compound	space group	case	functional	remark	work function φ [eV]
In2SeS	-	antimony substitutional on selenium in a sheet, dopant: Sb, 11.1%	PBE	doubtful	5.9
rhombohedral WSTe	R3m, no. 160	freestanding sheet, 3-layer stack	r2SCAN+rVV10	doubtful	3.0
HfSeTe	-	freestanding sheet	PBEsol	-	4.8
PdAu3	C2/m	(100) surface, 4.7 Å film	PBE	-	5.4
RuB2	Pmmn	(100) surface, 5.7 Å film	r²SCAN	-	5.1
orthorhombic NbSn2(0 1 0)	Fddd, no. 70	t_film = 4.9 Å	PBEsol	-	4.1
WMoC	P3m1	(11-20) surface, 7.6 Å film	WC	-	4.0
HfWO4	Cmmm	(100) surface, 10.2 Å film	RPBE	-	4.5